Calculated properties

At the r2SCAN meta-GGA level, a Ga atom (neighbours O at 1.84, 1.84, 1.84 and 1.86 Å; nearest metal Zn at 3.08 Å; 4.78 Å from the defect) at an O vacancy holding two H (charge +1; as H2; the missing O was bonded to 2 Ga and 2 Zn; nearest metals Ga at 1.9 Å, Zn at 2.4 Å, Zn at 3.0 Å, Zn at 3.0 Å and Ga at 3.1 Å) in amorphous Ga-Zn oxide (Ga:Zn = 1:1) (remark: a learned potential made the glass; this form is never the stable one in HSE06) shows an atomic s spin population ρs in the PAW sphere of 0.014 electrons, an atomic p spin population (PAW sphere) of 0.009 electrons and a l = 2 spin population in the atom's PAW augmentation sphere of 0.001 electrons.
At the HSE06 on r2SCAN geometries level, an O atom (neighbours Ga at 2.03 Å (which has 4 O), In at 2.15 Å (6 O), In at 2.29 Å (5 O), In at 2.37 Å (6 O); 2.38 Å from the defect) at an O vacancy (charge +1; the missing O was bonded to 1 In, 1 Ga and 1 Zn; nearest metals Ga at 1.6 Å, Zn at 1.8 Å, In at 2.0 Å, Zn at 3.4 Å and In at 3.4 Å) in amorphous InGaZnO4 (cooled at 3 K/ps) (remark: a learned potential made the glass; this form is never the stable one in HSE06) shows an atomic s spin population ρs in the PAW sphere of 0.015 electrons and an atomic p spin population (PAW sphere) of 0.103 electrons.
At the LAK on r2SCAN geometries level, a Ga atom (neighbours O at 1.82, 1.84 and 1.85 Å; nearest metal In at 2.96 Å; 2.19 Å from the defect) at an O vacancy holding one H (charge 0; as H on metal; the missing O was bonded to 2 In and 2 Ga; nearest metals In at 1.7 Å, Zn at 1.8 Å, Ga at 2.2 Å, Ga at 3.2 Å and Ga at 3.6 Å) in amorphous In-Ga-Zn oxide (In:Ga:Zn = 2:3:1) (remark: a learned potential made the glass; it may ionize in a larger cell; this form is never the stable one in HSE06) shows an atomic s spin population ρs in the PAW sphere of 0.033 electrons, an atomic p spin population (PAW sphere) of 0.054 electrons and a l = 2 spin population in the atom's PAW augmentation sphere of 0.020 electrons.
At the r2SCAN meta-GGA level, a Zn atom (neighbours O at 1.90, 1.96 and 2.02 Å; nearest metal Zn at 2.79 Å; 1.71 Å from the defect) with the most spin in its sphere at an O vacancy (charge +1; the missing O was bonded to 4 Zn; nearest metals Zn at 1.7 Å, Zn at 2.1 Å, Zn at 2.1 Å, Zn at 2.6 Å and Zn at 3.2 Å) in gallium zinc oxide (amorphous, 1 Ga per 2 Zn) (remark: a learned potential made the glass; this form is never the stable one in HSE06) shows an atomic s spin population ρs in the PAW sphere of 0.069 electrons, an atomic p spin population (PAW sphere) of 0.060 electrons and a l = 2 spin population in the atom's PAW augmentation sphere of 0.002 electrons.
At the r2SCAN meta-GGA level, a Ga atom (neighbours O at 1.82, 1.83, 1.87 and 1.88 Å; nearest metal Ga at 2.91 Å; 4.63 Å from the defect) at an O vacancy (charge +1; the missing O was bonded to 3 Ga; nearest metals Ga at 1.9 Å, Ga at 1.9 Å, Ga at 2.1 Å, Ga at 3.5 Å and Ga at 3.6 Å) in non-crystalline In–Ga–Zn oxide with [In]:[Ga]:[Zn] = 1:3:2 (remark: a learned potential made the glass; this form is never the stable one in HSE06) shows an atomic s spin population ρs in the PAW sphere of 0.003 electrons, an atomic p spin population (PAW sphere) of 0.002 electrons and a l = 2 spin population in the atom's PAW augmentation sphere of 0.001 electrons.
At the LAK on r2SCAN geometries level, an In atom (neighbours O at 2.05, 2.08, 2.12, 2.25 and 2.47 Å; nearest metal Zn at 2.94 Å; 6.4 Å from the defect) at an O vacancy holding one H (charge 0; as H on metal; the missing O was bonded to 3 In and 1 Zn; nearest metals Zn at 1.9 Å, In at 2.5 Å, Zn at 2.6 Å, In at 2.6 Å and In at 2.8 Å) in non-crystalline In–Ga–Zn oxide with [In]:[Ga]:[Zn] = 5:1:6 (remark: a learned potential made the glass; the structure isn't a minimum in HSE06; it may ionize in a larger cell; this form is never the stable one in HSE06) shows an atomic s spin population ρs in the PAW sphere of 0.004 electrons, an atomic p spin population (PAW sphere) of -0.001 electrons and a l = 2 spin population in the atom's PAW augmentation sphere of 0.000 electrons.
According to LAK on r2SCAN geometries, an O atom (neighbours Ga at 1.85 Å (which has 3 O), In at 2.11 Å (6 O), Ga at 2.14 Å (6 O), In at 2.27 Å (6 O); 3.99 Å from the defect) at an O vacancy holding one H (charge 0; as H on metal; the missing O was bonded to 1 In and 2 Ga; nearest metals Ga at 1.6 Å, Ga at 1.7 Å, In at 2.9 Å, Ga at 3.1 Å and Ga at 3.2 Å) in indium gallium oxide (amorphous, 1 In per 2 Ga) (remark: a learned potential made the glass; this form is never the stable one in HSE06) has an atomic s spin population ρs in the PAW sphere of 0.004 electrons and an atomic p spin population (PAW sphere) of 0.058 electrons.
According to r2SCAN meta-GGA, a Zn atom (neighbours O at 1.87, 1.94 and 2.02 Å; nearest metal Zn at 2.65 Å; 2.05 Å from the defect) at an O vacancy (charge +1; the missing O was bonded to 1 Ga and 3 Zn; nearest metals Zn at 1.4 Å, Zn at 2.1 Å, Zn at 2.2 Å, Ga at 2.3 Å and Zn at 3.4 Å) in gallium zinc oxide (amorphous, 1 Ga per 5 Zn) (remark: a learned potential made the glass; this form is never the stable one in HSE06) has an atomic s spin population ρs in the PAW sphere of 0.039 electrons, an atomic p spin population (PAW sphere) of 0.053 electrons and a l = 2 spin population in the atom's PAW augmentation sphere of 0.012 electrons.
According to HSE06 on r2SCAN geometries, a Zn atom (neighbours O at 1.93, 1.98, 2.02 and 2.04 Å; nearest metal Ga at 2.82 Å; 3.84 Å from the defect) at an O vacancy (charge +1; the missing O was bonded to 1 In and 2 Ga; nearest metals Ga at 1.6 Å, Ga at 2.8 Å, In at 2.8 Å, In at 2.9 Å and Zn at 3.2 Å) in non-crystalline In–Ga–Zn oxide with [In]:[Ga]:[Zn] = 1:2:1 (remark: a learned potential made the glass; this form is never the stable one in HSE06) has an atomic s spin population ρs in the PAW sphere of 0.003 electrons, an atomic p spin population (PAW sphere) of 0.000 electrons and a l = 2 spin population in the atom's PAW augmentation sphere of 0.002 electrons.
At the LAK on r2SCAN geometries level, an O atom (neighbours Ga at 1.81 Å (which has 5 O), Ga at 1.81 Å (4 O), Ga at 2.28 Å (4 O); 4.45 Å from the defect) at an O vacancy holding one H (charge 0; as H on metal; the missing O was bonded to 3 Ga; nearest metals Ga at 1.8 Å, Ga at 1.9 Å, Ga at 2.3 Å, Ga at 2.9 Å and Ga at 3.3 Å) in gallium zinc oxide (amorphous, 5 Ga per 1 Zn) (remark: a learned potential made the glass; this form is never the stable one in HSE06) shows an atomic s spin population ρs in the PAW sphere of 0.004 electrons and an atomic p spin population (PAW sphere) of 0.040 electrons.
According to LAK on r2SCAN geometries, a Zn atom (neighbours O at 1.90, 1.94 and 2.04 Å; nearest metal Ga at 2.87 Å; 1.99 Å from the defect) at an O vacancy (charge +1; the missing O was bonded to 1 In, 1 Ga and 2 Zn; nearest metals Ga at 1.8 Å, Zn at 2.0 Å, In at 2.5 Å, Zn at 2.6 Å and Ga at 3.2 Å) in non-crystalline In–Ga–Zn oxide with [In]:[Ga]:[Zn] = 1:1:4 (remark: a learned potential made the glass; this form is never the stable one in HSE06) has an atomic s spin population ρs in the PAW sphere of 0.013 electrons, an atomic p spin population (PAW sphere) of 0.030 electrons and a l = 2 spin population in the atom's PAW augmentation sphere of 0.018 electrons.
At the HSE06 on r2SCAN geometries level, an In atom (neighbours O at 2.07, 2.07, 2.08, 2.24 and 2.37 Å; nearest metal Zn at 3.10 Å; 3.65 Å from the defect) at an O vacancy (charge +1; the missing O was bonded to 2 In and 1 Zn; nearest metals In at 1.5 Å, In at 2.5 Å, Zn at 2.7 Å, Ga at 3.2 Å and In at 3.5 Å) in non-crystalline In–Ga–Zn oxide with [In]:[Ga]:[Zn] = 3:1:1 (remark: a learned potential made the glass; this form is never the stable one in HSE06) shows an atomic s spin population ρs in the PAW sphere of 0.003 electrons, an atomic p spin population (PAW sphere) of 0.002 electrons and a l = 2 spin population in the atom's PAW augmentation sphere of 0.000 electrons.
According to HSE06 on r2SCAN geometries, an H atom (neighbours Zn at 1.82 Å (which has 4 O), In at 2.11 Å (5 O), In at 2.16 Å (5 O), In at 2.38 Å (4 O); nearest O at 2.50 and 2.54 Å) at an O vacancy holding one H (charge 0; as H on metal; the missing O was bonded to 3 In and 1 Zn; nearest metals Zn at 2.1 Å, In at 2.1 Å, In at 2.2 Å, In at 2.4 Å and In at 3.4 Å) in indium zinc oxide (amorphous, 5 In per 1 Zn) (remark: a learned potential made the glass; it may ionize in a larger cell; this form is never the stable one in HSE06) has an atomic s spin population ρs in the PAW sphere of 0.006 electrons.
At the LAK on r2SCAN geometries level, an O atom (neighbours Zn at 2.06 Å (which has 4 O), Zn at 2.15 Å (5 O), In at 2.18 Å (6 O), In at 2.28 Å (5 O); 2.84 Å from the defect) at an O vacancy (charge +1; the missing O was bonded to 2 In and 1 Zn; nearest metals In at 1.9 Å, In at 2.0 Å, Zn at 2.1 Å, Zn at 3.4 Å and Zn at 3.4 Å) in indium zinc oxide (amorphous, 1 In per 1 Zn) (remark: a learned potential made the glass; it may ionize in a larger cell; this form is never the stable one in HSE06) shows an atomic s spin population ρs in the PAW sphere of 0.009 electrons and an atomic p spin population (PAW sphere) of 0.070 electrons.
At the r2SCAN meta-GGA level, a Zn atom (neighbours O at 1.97, 1.99 and 1.99 Å; H at 1.86 Å; nearest metal Ga at 2.57 Å; 1.86 Å from the defect) at an O vacancy holding one H (charge 0; as H on metal; the missing O was bonded to 2 In and 2 Zn; nearest metals Zn at 1.9 Å, In at 2.1 Å, In at 2.3 Å, Zn at 2.4 Å and Ga at 2.7 Å) in non-crystalline In–Ga–Zn oxide with [In]:[Ga]:[Zn] = 2:1:2 (remark: a learned potential made the glass; it may ionize in a larger cell; this form is never the stable one in HSE06) shows an atomic s spin population ρs in the PAW sphere of 0.006 electrons, an atomic p spin population (PAW sphere) of 0.025 electrons and a l = 2 spin population in the atom's PAW augmentation sphere of 0.026 electrons.
According to r2SCAN meta-GGA, an In atom (neighbours O at 2.07, 2.09 and 2.12 Å; nearest metal In at 3.22 Å; 1.4 Å from the defect) with the most spin in its sphere at an O vacancy (charge +1; the missing O was bonded to 1 In and 2 Zn; nearest metals In at 1.4 Å, Zn at 2.5 Å, Zn at 2.8 Å, In at 3.0 Å and Zn at 3.2 Å) in amorphous In-Ga-Zn oxide (In:Ga:Zn = 2:1:3) (remark: a learned potential made the glass; this form is never the stable one in HSE06) has an atomic s spin population ρs in the PAW sphere of 0.126 electrons, an atomic p spin population (PAW sphere) of 0.088 electrons and a l = 2 spin population in the atom's PAW augmentation sphere of 0.004 electrons.